Pr₂O₂S (praseodymium oxysulphide) (#164) / hybrid DFT (HSE06) (remark: 4f levels left out) / calculated minimum direct energy gap 4.52 eV / calculated E_g^SOC 3.86 eV
La₃Si (#62) / DFT (PBEsol) / mean atomic volume 29.6 Å^3/atom
AlSb₃O₆ (#36) / hybrid DFT (HSE06) / formation energy per atom -1.58 eV per atom
WFe2 (P63/mmc), (11-22) surface / DFT (r2SCAN) / γ_surf 2.87 J/m²
V₅Li₃O₈ (#166) / DFT (r2SCAN) / maximum local moment m_max 1.80 μB / μ_0M 0.13 T / energy gain of the FM state over the most stable alternative spin configuration -205 meV per magnetic atom
ZnGa2Ge3Te2 (C2) / hybrid DFT (HSE06) / calculated VBM–CBM gap 0.74 eV
Ag₂CO₃ (disilver carbonate) (#11) / hybrid DFT (HSE06) / calculated minimum direct energy gap 2.67 eV / calculated E_g^SOC 1.89 eV; vs measured: band gap = 2.5 eV (monoclinic)
gurimite (barium orthovanadate), (0001)-oriented surface / the study of adsorption in HSE06+D4 (starting from r2SCAN's structures) / ΔE_ads(H₂O) at the HSE06-D4 level -0.84 eV
Sn16TeS31 (R3m) / r2SCANh / net magnetic moment μ 0.00 Bohr magnetons per atom
aluminate sodalite Al₆Sr₄O₁₂Se / hybrid DFT (HSE06) / net magnetic moment μ 0.00 Bohr magnetons per atom
Pb2P2O7 (P-1) / HSE06, of the electrons alone, at long wavelengths / birefringence magnitude 0.029 / n 1.833
GaSr₂N (#62) / hybrid DFT (HSE06) / ρ 4.40 g/cc / energy relative to competing phases 50 meV atom⁻¹
Sr3Bi2O (Cmcm) / r2SCAN+rVV10 / mean atomic volume 30.6 Å^3/atom
Bi₂CdSr₂ (#36) / r2SCAN+rVV10 / ρ 6.71 g/cc / energy relative to competing phases -10 meV atom⁻¹ / E_coh per atom 2.94 eV per atom
SnRb₄Cl₆ (#167) / r2SCAN+rVV10 / net magnetic moment μ 0.00 Bohr magnetons per atom
H-phase Ti₂CS(101̄0) surface / DFT (r2SCAN) / γ_surf 1.79 J/m²